Computed values

Compound & Space group & System & Functional & Remark & Result \\
\hline
monoclinic YSc₂Hf₃N₆ & C2/m, no. 12 & (010) surface plane, 14.4-Å-thick slab & BEEF-vdW & doubtful: it includes the strain energy of another functional's geometry & specific surface energy 2.92 J/m² \\
tetragonal Zr₂Pd₂Ag₂InAl & P4̄m2, no. 115 & neutral Al-on-In antisite, 32-atom simulation cell, with respect to the elemental phases & mBEEF & doubtful: it includes the strain energy of another functional's geometry & ΔEf -0.23 eV \\
trigonal RhPd₂In₆ & P3̄m1, no. 164 & - & PET-MAD-S 1.6 (machine-learned potential) & - & lowest zone-center optical phonon frequency (negative if imaginary) 38.95 cm^-1 \\
rhombohedral Sc₂IrNi₃ & R3̄m, no. 166 & - & DFT (LDA) & - & calculated band gap 0.00 eV \\
delafossite CuAlO₂ & R3̄m, no. 166 & substitutional Fe impurity at the Al site, 1 out of 16 & DFT-HSE06 & doubtful: the run may have ended in a false, metastable or unconverged electronic or spin state & calculated largest eigenvalue gap in the neighborhood of the Fermi level 2.460 eV; calculated HOMO-LUMO gap 2.460 eV; net μ_spin per cell 1 Bohr magnetons; highest spin moment of any atom 1.060 Bohr magnetons \\
orthorhombic RuFeP₂ & Pmc2₁, no. 26 & - & optB86b-vdW & - & near-Fermi-level density of states (DOS, window half-width ≈ 0.4 eV) 0.486 states/eV per atom; spin polarisation of the electronic states near the Fermi level -9.64 %; highest spin moment of any atom 0.153 Bohr magnetons \\
cubic Mn₃CrPt₁₂ & Im3̄m, no. 229 & - & DFT-r2SCAN & - & net spin moment 1.06 μB/atom \\
blue gold (AuIn₂) & - & - & DFT-r2SCAN & doubtful & near-Fermi-level density of states (DOS, window half-width ≈ 0.4 eV) 0.299 states/eV per atom \\
CaPd3S4 & Pm-3n & neutral Ca vacancy, 32-atom cell & r2SCAN-L & doubtful: the moment doesn't fit the electron count, so bands are partly filled on this k-mesh & net μ_spin per cell 1.334 Bohr magnetons; highest spin moment of any atom 0.065 Bohr magnetons \\
monoclinic Ag₃Zn₄Al₂ & C2/m, no. 12 & neutral missing Zn atom (next to 6 Ag, 2 Al and 4 Zn), 36-atom simulation cell, with respect to the elemental phases & DFT-r2SCAN & doubtful & ΔEf 0.16 eV \\
hexagonal V₅BGe₃ & P6₃/mcm, no. 193 & substitutional Pb impurity at the Ge site, Pb doping level: 16.7% & DFT-PBEsol & - & near-Fermi-level density of states (DOS, window half-width ≈ 0.4 eV) 0.776 states/eV per atom \\
rhombohedral Ti₆Al₇ & R3̄m, no. 166 & neutral Al-on-Ti antisite (16-fold site), 52-atom supercell, Ti-rich conditions & DFT (LDA) & doubtful: it includes the strain energy of another functional's geometry & ΔEf 1.92 eV \\